formula, symmetry, method, heat of formation [eV/atom]
AgZnAlS3, Cm, vdW-DF3-opt1, -0.86
Rb4CdP2, R-3m, PET-MAD-S 1.6 (machine-learned potential), -0.46
half-Heusler MgNiSb, -, RPA@r2SCAN, -0.45
BaSrAsI, R3m, r2SCAN+SOC, -1.79